ThGeTe (Imm2, #44)
functional: r2SCAN
bulk modulus: 78 GPa

RbBaZnIO6 (F-43m)
functional: r2SCAN
total magnetic moment per atom: 0.00 μB per atom

AlCuTh$_{2}$ (Amm2, #38)
functional: r2SCAN
density: 9.31 g/cm3
energy relative to competing phases: 85 meV per atom
cohesive energy (E$_{coh}$): 5.03 eV/atom
N(E$_{F}$): 0.84 per eV per atom

Zn$_{3}$Ag$_{4}$ (I4/mmm, #139)
functional: r2SCAN
ΔH$_{f}$: -0.03 eV/atom